- titanium zinc nitride Ti3ZnN (space group #63), point defect S_{i}: r2SCAN (remark: with one N atom pushed out of its site, with the framework broken) binding energy of one added S atom 0.12 eV
- epsilon-Cu3Sn (space group #59), point defect S_{i}: r2SCAN (remark: with the framework broken) binding energy of one added S atom -1.34 eV
- scandium hafnium nitride ScHf4N5 (space group #166), point defect S_{i}: r2SCAN (remark: with one N atom pushed out of its site, with the framework broken) binding energy of one added S atom -4.80 eV
- TiGeSi (space group #15), point defect S_{i}: r2SCAN (remark: with the framework broken) binding energy of one added S atom -2.86 eV
- hafnium nitride Hf3N (space group #167), point defect S_{i}: r2SCAN binding energy of one added S atom 1.71 eV, volume that one added S atom takes up 12.9 Å³, change of the cell's net moment with one S atom added 0.00 μB
- intermetallic La4Pd3Sn (space group #25), point defect S_{i}: r2SCAN binding energy of one added S atom 2.90 eV, volume that one added S atom takes up 18.8 Å³, change of the cell's net moment with one S atom added 0.00 μB
- magnesium zinc telluride Mg2ZnTe3 (space group #9), point defect S_{i}: r2SCAN+rVV10 binding energy of one added S atom -0.46 eV, volume that one added S atom takes up 16.5 Å³, change of the cell's net moment with one S atom added 0.00 μB
- half-Heusler DyPtBi, point defect S_{i}: r2SCAN (remark: 4f moments left out) binding energy of one added S atom -0.60 eV, volume that one added S atom takes up 17.3 Å³, change of the cell's net moment with one S atom added 0.00 μB
- palladium silicide Pd9Si2 (space group #62), point defect S_{i}: r2SCAN binding energy of one added S atom 0.20 eV, volume that one added S atom takes up 15.7 Å³, change of the cell's net moment with one S atom added 0.00 μB
- intermetallic Ag4Zn3Al2 (space group #2), point defect S_{i}: r2SCAN (remark: with the framework broken) binding energy of one added S atom -1.10 eV
- intermetallic Fe7Pt6 (space group #166), point defect S_{i}: r2SCAN binding energy of one added S atom -1.80 eV, volume that one added S atom takes up 23.1 Å³, change of the cell's net moment with one S atom added 0.47 μB
- intermetallic MoZn7 (space group #225), point defect S_{i}: r2SCAN (remark: sensitive to the k-mesh, with the framework broken) binding energy of one added S atom -1.30 eV
- Ta3AlC2 (space group P63/mmc), interstitial S: r2SCAN binding energy of one added S atom -1.42 eV, volume that one added S atom takes up 15.0 Å³, change of the cell's net moment with one S atom added 0.00 μB
- iron gallium boride Fe6GaB2 (space group #71), point defect S_{i}: r2SCAN binding energy of one added S atom -2.34 eV, volume that one added S atom takes up 20.0 Å³, change of the cell's net moment with one S atom added 1.21 μB
- vanadium boride V3B2 (space group #127), point defect S_{i}: r2SCAN (remark: with one B atom pushed out of its site, with the framework broken) binding energy of one added S atom -3.19 eV
- MgHg2Se2S (space group #36), point defect S_{i}: r2SCAN+rVV10 binding energy of one added S atom -0.81 eV, volume that one added S atom takes up 16.8 Å³, change of the cell's net moment with one S atom added 0.00 μB
- Hf4SiN3 (space group #194), point defect S_{i}: r2SCAN (remark: with the framework broken) binding energy of one added S atom 0.64 eV
- Ti8GeSi7 (space group #2), point defect S_{i}: r2SCAN binding energy of one added S atom -2.65 eV, volume that one added S atom takes up 18.5 Å³, change of the cell's net moment with one S atom added 0.00 μB
- Zn2Sn2As3N (space group #5), point defect S_{i}: r2SCAN binding energy of one added S atom -0.63 eV, volume that one added S atom takes up 21.3 Å³, change of the cell's net moment with one S atom added 0.00 μB
- delta′-NbN (space group P63/mmc), interstitial S: r2SCAN binding energy of one added S atom -8.18 eV, volume that one added S atom takes up 21.4 Å³, change of the cell's net moment with one S atom added 0.00 μB
- molybdenum zinc nitride Mo3Zn2N (space group #213), point defect S_{i}: r2SCAN (remark: with one N atom pushed out of its site, with the framework broken) binding energy of one added S atom -2.74 eV
- zirconium germanide ZrGe2 (space group #63), point defect S_{i}: r2SCAN (remark: sensitive to the k-mesh, with the framework broken) binding energy of one added S atom -3.11 eV
- intermetallic CuAg (space group #129), point defect S_{i}: r2SCAN binding energy of one added S atom -0.96 eV, volume that one added S atom takes up 24.3 Å³, change of the cell's net moment with one S atom added 0.00 μB
- IrGe (space group Pnma), interstitial S: r2SCAN (remark: in a cell of 16 atoms) binding energy of one added S atom -1.69 eV, volume that one added S atom takes up 20.5 Å³
- zirconium nitride Zr5N2 (space group #15), point defect S_{i}: r2SCAN binding energy of one added S atom 2.45 eV, volume that one added S atom takes up 12.0 Å³, change of the cell's net moment with one S atom added 0.00 μB
- Sc5As4Te (space group #71), point defect S_{i}: r2SCAN binding energy of one added S atom -1.43 eV, volume that one added S atom takes up 28.8 Å³, change of the cell's net moment with one S atom added 0.00 μB
- Ti8C3N2 (space group #12), point defect S_{i}: r2SCAN binding energy of one added S atom 2.08 eV, volume that one added S atom takes up 12.3 Å³, change of the cell's net moment with one S atom added 0.00 μB
- barium copper phosphide BaCu8P4 (space group #87), point defect S_{i}: r2SCAN binding energy of one added S atom -1.10 eV, volume that one added S atom takes up 24.9 Å³, change of the cell's net moment with one S atom added 0.00 μB
- Ti2InN MAX phase, point defect S_{i}: r2SCAN (remark: with the framework broken) binding energy of one added S atom -2.50 eV
- MgHg2Te3 (space group Cc), interstitial S: r2SCAN+rVV10 binding energy of one added S atom -0.45 eV, volume that one added S atom takes up 14.7 Å³, change of the cell's net moment with one S atom added 0.00 μB
- palladium germanide PdGe64 (space group #166), point defect S_{i}: r2SCAN (remark: with the framework broken) binding energy of one added S atom -1.26 eV
- zirconium vanadium carbide Zr2V2C3 (space group #12), point defect S_{i}: r2SCAN binding energy of one added S atom 0.08 eV, volume that one added S atom takes up 13.0 Å³, change of the cell's net moment with one S atom added 0.00 μB